DFT results

tetragonal Al3Zr, (100) surface plane, 4.0 Å film; DFT-PBE; mean density of states in a window of roughly ±0.2 eV centred on E_F: 0.636 states/eV per atom
ZnMgSSe (#156), (11-20) surface plane, 4.1 Å film; DFT-PBE; γ_surf: 0.35 J/m^2
zinc cadmium oxide ZnCd3O4 (#221); optB88-vdW (remark: doubtful: the cell and its end members may not have kept one structure); mixing energy relative to CdO and ZnO in the Fm-3m structure: 72.65 meV/atom
niobium tungsten silicide NbWSi4 (#65), (010) surface plane, 8.0 Å film; DFT-PBE; work function Φ: 4.32 eV
tantalum carbide TaC, (110)-cut slab, about 8 Å thick, with Nb for the outermost Ta; DFT-PBE; work function Φ: 3.97 eV
TiAl2 (Cmcm), neutral Al vacancy (next to 6 Al and 6 Ti), 36-atom cell, Ti-rich; DFT (r2SCAN) (remark: doubtful: it includes the strain energy of another functional's geometry); ΔE_f: 1.70 eV
γ-MgH2 (Pbcn), neutral H vacancy, 24-atom cell; revTPSS; total spin moment per cell: 1.004 μB; largest single-site spin moment (m_max): 0.044 μB
hafnium zirconium titanium selenide HfZrTi2Se8 (#10); PBE+D3(BJ); average volume per atom: 22.3 Å³ per atom
hafnium zirconium oxide Hf3ZrO8 (#25), Bi incorporated on the Hf sublattice (BiHf) (site 1 of 2), 1 in 6; DFT-PBE; total spin moment per cell: 0.983 μB; largest single-site spin moment (m_max): 0.158 μB
Ti2SiTe6 (C2/m); DFT-PBE; mean density of states in a window of roughly ±0.2 eV centred on E_F: 0.478 states/eV per atom
aluminum arsenide AlAs, (110)-cut slab, about 12 Å thick; DFT-PBE; valence band maximum below the vacuum level: 5.31 eV
AgP2BiSe6 (#148), 2D sheet, 1 layer; PBE+D3(BJ) (remark: doubtful); electron affinity: 4.17 eV
ReSTe (#216), (001) surface plane, 15.0 Å film; PET-OMAD-S+D3(BJ) (machine-learned potential); γ_surf: 1.02 J/m^2
perovskite NiKF3, O incorporated on the F sublattice (OF), 4.17% O; vdW-DF-cx (remark: not the ground state; doubtful: the moment doesn't fit the electron count, so bands are partly filled on this k-mesh); total spin moment per cell: 15.94 μB; largest single-site spin moment (m_max): 1.710 μB
SrCuSb (P63/mmc), Sn substituting for Sb, 1 in 8; PET-MAD-S 1.6 (machine-learned potential); substitution energy E_sub: 1.22 eV
W2S3Se (Pm), sheet, 3 layers; HSE06@PBE; calculated E_g: 1.56 eV